Mo(NMe2)4 adsorbed on α-cristobalite SiO2(101) with 2.4 OSiMe3 and 2.4 OH per nm² (0.61 intact molecules per nm²) was studied in r2SCAN+rVV10 (remark: one of several forms of this termination), where its surface deformation energy equals 0.06 eV, its adsorbate distortion energy equals 0.08 eV, its interaction energy between the deformed adsorbate and the deformed surface equals -0.75 eV and its nonlocal dispersion contribution to the adsorption energy equals -0.58 eV.

Within HSE, an osmium substitutional on hafnium (Os_Hf) in monoclinic hafnium oxide (net magnetization 2 μB (q = 0), 1 μB (q = -1)) is found to have a configuration-coordinate difference ΔQ between the q = 0 and q = -1 equilibrium geometries of 1.52 amu^½ Å and a largest atomic displacement between the 0 and -1 charge states of 0.11 angstrom.

a 5-atom Cu cluster on monolayer MoS2 (lowest form found, unreacted with the surface) was studied in r2SCAN+rVV10 (remark: this method missed its lab check), where its −E_form per atom of the adsorbed cluster, relative to isolated adatoms (positive = stable) equals 0.75 eV, its ΔE for detaching one adatom to infinite separation on the surface equals 1.18 eV, its excess energy per atom relative to the bulk metal equals 1.61 eV, its average binding energy per atom of the supported cluster, free-atom reference (positive = bound) equals 2.52 eV and its energy required to break up into separate 3- and 2-atom clusters on the surface equals 1.81 eV.

An O atom (neighbours Ga at 1.90 Å (which has 4 O), Zn at 2.09 Å (4 O), In at 2.14 Å (4 O), In at 2.58 Å (6 O); 4.12 Å from the defect) at an O vacancy holding one H (charge 0; as H on metal; the missing O was bonded to 1 In, 1 Ga and 1 Zn; nearest metals Zn at 1.8 Å, In at 2.4 Å, Ga at 2.8 Å, In at 3.2 Å and Zn at 3.4 Å) in amorphous InGaZnO4 of low density (5.53 g/cm³) was studied in r²SCAN (remark: not checked against measurements; a learned potential made the glass; it may ionize in a larger cell; this form is never the stable one in HSE06), where its Fermi contact coupling A_iso of ¹⁷O equals -68.9 MHz, its smallest-magnitude ¹⁷O A-tensor principal component equals -60.3 MHz, its principal value of A(¹⁷O) with the second-largest magnitude equals -60.5 MHz and its ¹⁷O hyperfine principal value (largest in magnitude) equals -85.9 MHz.

An H atom (of a hydroxyl; nearest O at 0.988 and 1.86 Å; its O has Ga at 1.89 Å (which has 4 O), Zn at 1.96 Å (4 O)) at interstitial H (charge +1; as a hydroxyl; nearest metals Ga at 2.3 Å, Zn at 2.6 Å, Ga at 2.7 Å, Zn at 2.9 Å and Zn at 3.1 Å) in amorphous Ga-Zn mixed oxide with a molar Ga-to-Zn ratio of 1:5 was studied in LAK on r2SCAN geometries (remark: such values missed their lab check, which had only other elements; a learned potential made the glass), where its ²H quadrupole coupling constant C_Q equals 0.228 MHz and its EFG asymmetry parameter η equals 0.08.

the gas-phase reaction HfCpCl3 + Si(CH3)(OSiH3)3 → Hf(CH3)Cl3 + Si(OSiH3)3(cyclo[CHCHCHCHCH]) (second reactant: a molecular model of a methyl; surface modeled: a low-k organosilicate) was studied in transition-state theory with Eckart tunneling on r2SCAN-D4//ωB97X-D3(BJ) (remark: not checked against measurements; another of the model's groups binds in the highest saddle, which may lie too low; part of the path wasn't followed, so the barrier may be higher), where its log₁₀ of the rate coefficient in cm³ molecule⁻¹ s⁻¹ at 100 °C in the high-pressure limit equals -50.1, its log₁₀ of the rate coefficient in cm³ molecule⁻¹ s⁻¹ at 200 °C in the high-pressure limit equals -43.3, its log₁₀ of the rate coefficient in cm³ molecule⁻¹ s⁻¹ at 300 °C in the high-pressure limit equals -38.7 and its log₁₀ of the rate coefficient in cm³ molecule⁻¹ s⁻¹ at 400 °C in the high-pressure limit equals -35.5.

a ferroelectric Pca2_1 Hf0.5Zr0.5O2(001) film sandwiched between Ru(0001) electrodes under short-circuit conditions (8 cation planes thick, ordered alloy, hcp Ru strained to fit the film, abrupt single-domain model, polarization counted from cubic fluorite, at the interface that the polarization points away from) was studied in r2SCAN+rVV10 (remark: not checked against measurements; the electrode is strained by up to 5.9%), where its distance between the film's outermost cation plane and the first electrode plane equals 3.04 angstrom, its Δz_buckling (first electrode layer) equals 0.15 angstrom, its net Bader charge on the half of the electrode adjacent to the interface equals 1.95 e/nm², its average Bader charge of the film's outermost O atoms equals -1.20 e and its signed distance from the film's outermost cation plane to its outermost oxygen atom (outward positive) equals 1.32 angstrom.

Within DD-PBE0 on HSE06 geometries, interstitial N in bixbyite In2O3 [Ia-3] (charge +1, spin 1, about C1 symmetry, nucleus: In with 5 O at 2.07 to 2.22 Å and 1 N at 2.42 Å, 2.42 Å from the atom with the most spin) (remark: the isotropic part lacks core polarization) is found to have an A_iso(¹¹⁵In) of 19.0 MHz and an anisotropic ¹¹⁵In hyperfine interaction constant b (A∥ = a + 2b) of 7.93 MHz.

Antisite carbon on the silicon sublattice (C_Si) in 4H-silicon carbide (4H polytype, charge 0, C3v symmetry, local vibrational mode: the 3rd highest of 3, mainly a stretch of C-C, in a phonon gap) was studied in r²SCAN, where its fractional contribution to the mode kinetic energy from one C neighbor 1.69 Å from the defect's C equals 0.47, its KE(defect C)/KE(mode) equals 0.12, its mode KE fraction on C at 1.68 Å from the defect C (maximum over 2 such atoms) equals 0.09, its fractional contribution to the mode kinetic energy from one C neighbor 1.67 Å from the defect's C equals 0.03 and its mode KE fraction on a C neighbor at 1.68 Å from the defect C (lower value of 2 such neighbors) equals 0.03.

Within HSE06 on r2SCAN geometries, an O atom (bonded to 3 In and 1 Zn; 3.53 Å from the defect) at an O vacancy (charge +2; the missing O was bonded to 3 In and 1 Zn; nearest metals Zn at 2.1 Å, In at 2.5 Å, In at 2.8 Å, In at 2.9 Å and Zn at 3.2 Å) in amorphous In-Ga-Zn oxide (In:Ga:Zn = 5:1:3) (remark: such values missed their lab check; a learned potential made the glass; includes a lasting rearrangement of the glass) is found to have a NQCC C_Q for ¹⁷O of -3.37 MHz.

Within r2SCAN+rVV10, the etch step *TaCl + *Cl → TaCl2(g) (the Ta is an adatom, and takes Cl from the terrace) on Ta(110) with 3.3 Cl per nm² on its terrace (1.23 nm² cell) (remark: not checked against measurements) is found to have a surface reaction energy before product desorption of -0.11 eV.

F adatom on a freestanding 2H-WSe2 monolayer was studied in r2SCAN+rVV10 (remark: not checked against measurements), where its binding energy of the free neutral atom to the sheet (positive if bound) equals 1.53 eV.

The etch step *RuOCl2 + *Cl → RuOCl3(g) (the Ru is an adatom, and takes Cl from the terrace) on Ru(0001) with 4.0 Cl per nm² on its terrace (1.01 nm² cell) was studied in r2SCAN+rVV10 (remark: the open-shell product is less sure), where its ΔZPE of reaction with the products at infinite separation equals -0.04 eV.

the reactant complex of the gas-phase reaction Si(CH3)2(N(CH3)2)2 + SiH3NHSiH3 → Si(CH3)2(N(CH3)2)(N(SiH3)2) + HN(CH3)2 (singlet; second reactant: a molecular model of an imide bridge; surface modeled: silicon nitride) was studied in ωB97X-D3(BJ), where its Si-N internuclear distance for the bond broken in going from reactants to products equals 1.75 angstrom, its Si-N Mayer bond order (bond broken by the reaction) equals 0.95, its H-N internuclear distance for the bond broken in going from reactants to products equals 1.02 angstrom, its H-N Mayer bond order (bond broken by the reaction) equals 0.84, its r_Si–N (bond formed during the reaction) equals 3.98 angstrom and its bond order (Mayer) of the Si–N bond formed on going from reactants to products equals 0.00.

Within r2SCAN + T-matrix and Boltzmann transport, a silicon substitutional on arsenic (Si_As) in cubic boron arsenide [No. 216] (charge state -1, free-carrier scattering neglected, defect concentration 1 × 10²⁰ cm⁻³, T = 300 K, RTA) (remark: this method missed its lab check on dopants that give free carriers) is found to have a frequency up to which the spectral thermal conductivity integrates to 50% of κ_lat of 3.9 THz and a MFP at the 50% point of the phonon thermal conductivity accumulation function of 380 nm.

Within r²SCAN, the zirconium adatom on the aluminum/zirconium-terminated (100) face of L1_2-ordered Zr3Al (lowest-energy surface reconstruction found within the (1×1) cell) (remark: not checked against measurements; its lowest form is Zr on Al's site plus Al adatom; may include the magnetism of the slab's underside; uses lower magnetic states in which it wasn't relaxed) is found to have an effective formation energy (stoichiometric bulk reference, 300 °C) of 1.29 eV.

the gas-phase reaction Al(CH3CH(CH2)CH3)Br2 → Al(CH3)Br2 + CH3CHCH2 was studied in RPBE//PBE0-D3(BJ) (remark: the same calculation in ωB97M-V missed its lab check on main-group barriers), where its ΔH‡ at 298 K for one step equals 139.6 kJ/mol.

The vacancy–germanium complex (V_N–Ge_Si) in beta-silicon nitride (charge 0, spin 1/2, on the N site with 3 Si at a mean 1.73 Å, about Cs symmetry, nucleus: N with 3 Si at 1.72 to 1.73 Å, 1.72 Å from the atom with the most spin, mean of 2 alike) was studied in HSE, where its p-orbital spin population in the atom's PAW sphere equals 0.026 electrons.

interstitial H at the metastable form of the coincidence interface of C54 TiSi2(001) with N-terminated TiN(111) (area per solute 1.38 nm², commensurate at 7:19 surface cells, twist angle of 4.2°, in-plane strains of -3.1% and -3.6% in TiN, lattice axes labelled a < b < c) was studied in r²SCAN (remark: this method missed its lab check; an idealized interface, with no sites tried inside the TiN; the clean interface may be only metastable; the fracture surfaces are metastable; the host has moments that may be an artifact; the conductor would break within itself first), where its Rice-Wang change in work of separation per solute atom, solute on the TiN fracture surface (negative if embrittling) equals -1.38 eV and its solute effect on work of separation, ΔW_sep per unit area, solute on the TiN cleavage surface equals -0.16 J m-2.

The reaction Zr(C2H5)2* + 2 F* → Zr vacancy + ZrF2(C2H5)2(g) at a top Zr atom (originally bonded to 6 F) on β-ZrF4(100) (1.54 nm² cell) was studied in RPBE//r2SCAN+rVV10 (remark: not checked against measurements), where its E_des of the etch product equals -0.16 eV.

Within HSE06 (partly with r2SCAN force constants) + T-matrix and Boltzmann transport, an interstitial nickel atom (Ni_i) in alpha-alumina [No. 167] (q = +2, S = 2/2, without phonon–carrier scattering, n_def = 1×10²⁰ cm⁻³) (remark: the same calculation in r2SCAN missed its lab check on dopants that give free carriers; the defect's scattering is probably a little low; leaves out scattering by the defect's spin or reorientation) is found to have a mean defect-induced phonon scattering rate at 2 THz of 1.2 ns⁻¹, a mean defect-induced phonon scattering rate at 3 THz of 6.5 ns⁻¹, a mean defect-induced phonon scattering rate at 4 THz of 23 ns⁻¹, a mean defect-induced phonon scattering rate at 6 THz of 240 ns⁻¹, a mean defect-induced phonon scattering rate at 8 THz of 190 ns⁻¹ and a mean defect-induced phonon scattering rate at 12 THz of 190 ns⁻¹.

Within r2SCAN with HSE06 band edges, a tungsten substitutional on zirconium (W_Zr) in ZrO2 (zirconia) [No. 29] (dopant-favourable growth limit, (Δμ_W, Δμ_Zr) = (0, -4.89) eV with respect to the elements) (remark: not checked against measurements) is found to have an E_form at the VBM (q = -4) of 20.41 eV and a formation energy (EF = Eg/2) of -0.04 eV.

scission of CH3O* into HCHO* and H* on γ-TiAl(110) terminated by Al was studied in harmonic transition-state theory on RPBE//rev-vdW-DF2, where its base-10 logarithm of the forward reaction rate constant in s⁻¹ at 200 °C equals -4.7, its base-10 logarithm of the forward reaction rate constant in s⁻¹ at 300 °C equals -1.8, its base-10 logarithm of the forward reaction rate constant in s⁻¹ at 400 °C equals 0.2 and its log10(k_rev/s⁻¹) at 300 °C, per site at unit coverages equals 0.7.

Within RPBE//r2SCAN+rVV10, the reaction GaCl3(g) + H* → GaCl2* + HCl(g) (exchange with a surface group; the two bonds swap partners) at a surface Ge atom next to Ge on H-covered Si(001)-2×1 (2.36 nm² cell) (remark: not checked against measurements) is found to have a ΔE_ads before reaction (negative if bound) of 0.08 eV, a ΔE_rxn from the separated reactants to the separated products of 0.26 eV, a pre-desorption reaction energy, from separated reactants to adsorbed products of 0.43 eV and an energy required to desorb the gaseous product of -0.17 eV.